Simulation summary

Ti2Rh9Sn [P4/mmm] by DFT-r2SCAN → energy width ΔE of the hyperbolic window 0.00 eV, interband ε2 averaged over 800–2500 nm 59
BaCu2GaGe [P4/nmm] by DFT-r2SCAN → n(Ba 5p) per atom summed over filled states 6.0, occupied Ba 5p band center relative to the Fermi level -13.08 eV, n(Cu 3d) per atom summed over filled states 9.7, occupied Cu 3d band center relative to the Fermi level -3.08 eV, n(Ga 4s) per atom summed over filled states 1.4, occupied Ga 4s band center relative to the Fermi level -5.91 eV
CaIn2I4 [C2/m] by r²SCAN+rVV10 → density of states effective mass for electrons 1.7 m0, electron effective density of states (Nc) at 300 K 5.4e+19 cm^-3, energy offset of the second conduction band from the first 0.04 eV, effective mass (holes) 1.6 m0, density of states effective mass of holes 1.6 m0, effective density of states at the valence band edge at 300 K 5.3e+19 cm^-3
PdPtCuGa [Pmmm] by DFT-r2SCAN → n(Ga 4s) per atom summed over filled states 1.2, occupied Ga 4s band center relative to the Fermi level -7.12 eV, n(Ga 4p) per atom summed over filled states 2.2, occupied Ga 4p band center relative to the Fermi level -4.63 eV